Formula  Space group  Theory  R(450 nm) [%]  R(550 nm) [%]  R(633 nm) [%]  R(650 nm) [%]
La4AsPTe2  P2/m  r2SCAN+rVV10  28  27  21  19